Calculated properties

We ran PET-OMat-S (machine-learned potential) on Ga2AlAs3 (Imm2) (+1.6% uniaxial strain along [010]) and found that its mean atomic volume is 23.9 Å3/atom.